| formula | space group | case | functional | longest K–neighbour distance in the first coordination sphere [Å] | strain component in the direction normal to (001) [%] |
|---|---|---|---|---|---|
| KLiZn₃O₄ | #8 | +1% biaxial strain in the (001) plane | DFT (r2SCAN) | 3.014 | -1.105 |